Compound & Space group & Functional & Lowest Γ-point phonon frequency excluding acoustic modes (imaginary reported as negative) [cm-1] \\
\hline
In$_{2}$Au$_{2}$Pd & P$\bar{3}$m1, trigonal & MACE-MPA-0 (machine-learned potential) & 37.76 \\